We ran LAK on r2SCAN geometries on an O atom (bonded to 2 Ga and 1 Zn; 2.99 Å from the defect) at an O vacancy holding two H (charge 0; as two H on metals; the missing O was bonded to 2 In and 1 Ga; nearest metals Ga at 1.8 Å, In at 2.3 Å, Zn at 2.8 Å, In at 2.9 Å and Zn at 3.5 Å) in amorphous phase of InGaZnO4 (270 K/ps quench) (remark: such values missed their lab check; a learned potential made the glass; includes a lasting rearrangement of the glass) and found that its quadrupole coupling C_Q of ¹⁷O is 5.15 MHz.